DFT results

1. Cs3BAs2 (C2/c), (1 1 0) facet, 20.2 Å thick layer: DFT (LDA) ionisation energy 2.6 eV
2. KZnSb (P-6m2), (11-20) facet, 11.2 Å thick layer: DFT (LDA) ionisation energy 3.8 eV
3. Ca4GeS5 (I4), (1 0 0) facet, 4.4 Å thick layer: DFT (r2SCAN) ionisation energy 4.4 eV
4. InS (R-3m), sheet, 2 layers: r2SCAN+D3(BJ) ionisation energy 6.3 eV
5. InHBr (C2/m), (0 0 1) facet, 17.9 Å thick layer: rev-vdW-DF2 ionisation energy 5.2 eV
6. AlB2N3 (P63/mcm), atomically thin sheet, layer count 5: r2SCAN+rVV10 ionisation energy 5.5 eV
7. CaCu2O3 (Pmmn), (1 0 0) facet, 4.1 Å thick layer: SG4 ionisation energy 4.6 eV
8. Rb2AuCl (R-3m), (10-10) facet, 8.1 Å thick layer: mBEEF ionisation energy 3.3 eV